Computed values

formula  symmetry  case  method  remark  result
orthorhombic silicon carbodiimide nitride  Aea2, orthorhombic  Ar in an interstitial position (Arᵢ)  HSE06  the carriers may be the host's own; a lower state may be missing; a charge may not be stable; this method missed its lab check  lowest stable charge state -4 e
amorphous HfO2 with 6.7 OH per nm²  -  surface O atom (bonded to H and Hf, and to Hf of the adsorbate; accepting an H bond from O, donating an H bond to O; 2.5 Å below the adsorbate-free surface's top heavy atom; one of 2 alike) beside the adsorbed product of the step O-H* + O-Hf(NMe2)3* → (O)2Hf(NMe2)2* + HNMe2 (earlier: Hf(NMe2)4 binds at O-H and loses NMe2 as HNMe2), coverage 0.84 per nm²  HSE06 ΔSCF on r2SCAN+rVV10 geometries  its lab check passed, but had no case like this; one small patch, and a learned potential made the glass; the product may have lower forms  O 1s BE (vs. E_vac of the adsorbate-free surface, one-point calibration to experiment) 535.89 eV; E_B(O 1s) − E_B(substrate O 1s) 1.54 eV
gallium nitride  -  B-F pair (B_Ga–F_N), charge +1, spin 1/2, about C1 symmetry, nucleus: N with 4 Ga at 1.93 to 1.95 Å, 1.95 Å from the atom with the most spin  HSE06  this charge is never the stable one  isotropic part of the nitrogen-14 hyperfine tensor 35.0 MHz; ¹⁴N dipolar HFCC A_dip (A∥ = A_iso + 2A_dip) 3.11 MHz; e²Qq/h (¹⁴N) 0.10 MHz; EFG asymmetry parameter η 0.69; atomic spin population (Voronoi partitioning) 0.072 electrons; PAW-sphere s spin population of the atom 0.012 electrons
a-In–Ga–Zn–O with cation ratio In:Ga:Zn = 10:1:1  -  O atom (neighbours In at 2.11 Å (which has 4 O), In at 2.16 Å (5 O), In at 2.30 Å (5 O), In at 2.42 Å (6 O)), defect-free, quenched sample 6  r2SCAN ΔSCF  not checked against measurements; a learned potential made the glass  ΔBE(O 1s) relative to the O mean in the defect-free film 0.42 eV